First-principles data

Pt4CdCa2Ge3 (P-4m2) | HSE06 hybrid DFT | calculated band gap: 0.00 eV
Ru7Fe (Fm-3m) | r2SCAN meta-GGA | average DOS within approximately ±0.2 eV of the Fermi level: 0.928 states/eV per atom | spin polarisation in the vicinity of the Fermi level: -6.60 % | maximum spin magnetic moment on a single atom: 2.755 μB
CSe2 (Pa-3), at 6 GPa | r²SCAN+rVV10 | volume per atom: 21.9 Å³ per atom
CaNiSnGe2 (I4mm) | rMS-RPBEl | average DOS within approximately ±0.2 eV of the Fermi level: 0.349 states/eV per atom
AlVBi2O6 (P4/mmm) | r2SCAN meta-GGA | ΔHf: -2.03 eV per atom
chalcopyrite ZnGeAs2 (I-42d), +1.6% uniaxial strain along [100] | HSE06 hybrid DFT | calculated band gap: 0.95 eV [measured: unstrained ZnGeAs2 (chalcopyrite, I-42d): band gap = 1.15 eV (at Γ)]
MoIrO5 (Amm2), at 2 GPa | PBEsol+DMFT | long-time d-shell moment in the paramagnet (maximum over sites): 0.058 μB | maximum equal-time d-shell moment: 1.581 μB | QP mass enhancement: 1.037
Nb2Cd2O7 (C2/m) | RS-DDH | calculated Eg (direct): 5.544 eV